Calculated properties

We ran DD-PBE0 on HSE06 geometries on a C atom occupying an Al lattice site paired with a La atom occupying an Al lattice site (CAl–LaAl) in alpha-Al2O3 (-2 charge state, S = 1/2, symmetry close to C1) and found that its spin population summed over all Al atoms is 0.04 electrons, its spin population summed over all C atoms is 0.73 electrons, its spin population summed over all La atoms is 0.01 electrons and its spin population summed over all O atoms is 0.22 electrons.

When Ca on Al's site next to Sc on Al's site in wurtzite AlN [P63mc] (charge +1, spin 1, about Cs symmetry) is calculated with HSE, the spin population summed over all Al atoms is -0.01 electrons, the spin population summed over all Ca atoms is 0.10 electrons, the spin population summed over all N atoms is 1.91 electrons and the spin population summed over all Sc atoms is 0.00 electrons.